First-principles data

We ran hybrid DFT (HSE06) on Bi$_{2}$Cu(SeO$_{3}$)$_{4}$ (space group P2$_{1}$/c, #14) and found that its calculated energy band gap is 3.8 eV.
We ran hybrid DFT (HSE06) on ScCrF$_{6}$ (space group Fm$\bar{3}$m, #225) and found that its calculated energy band gap is 5.5 eV.
We ran DFT (r2SCAN) on Au8Zn (space group I4/mmm) and found that its calculated energy band gap is 0.0 eV.
When Ag$_{3}$MoO$_{3}$F$_{3}$ (space group R3, #146) is calculated with hybrid DFT (HSE06), the calculated energy band gap is 3.3 eV.
When CoAl$_{2}$Cr$_{3}$S$_{8}$ (space group R3m, #160) is calculated with hybrid DFT (HSE06), the calculated energy band gap is 1.4 eV.
We ran GW (G0W0@r2SCAN) on silicon(IV) oxide (space group C222$_{1}$, #20) and found that its calculated energy band gap is 9.6 eV. In experiments on SiO2 (quartz, P3121), the band gap is 9.0 eV (approximate).
When Ca$_{2}$PbSnCl$_{8}$ (space group P2/m, #10) is calculated with hybrid DFT (HSE06), the calculated energy band gap is 4.0 eV.
We ran hybrid DFT (HSE06) on Ba$_{4}$AsPI$_{2}$ (space group P2/m, #10) and found that its calculated energy band gap is 1.8 eV.
We ran hybrid DFT (HSE06) on Y3Fe2Ga3O12 (space group Ia-3d) and found that its calculated energy band gap is 4.1 eV.
When CaZrPt$_{2}$As$_{2}$ (space group P6$_{3}$/mmc, #194) is calculated with DFT (r2SCAN), the calculated energy band gap is 0.0 eV.
We ran r2SCAN+rVV10 on NpH4I5 (space group P1) and found that its calculated energy band gap is 0.8 eV.
We ran hybrid DFT (HSE06) on Sr$_{2}$HfSe$_{4}$ (space group Pbam, #55) and found that its calculated energy band gap is 1.8 eV.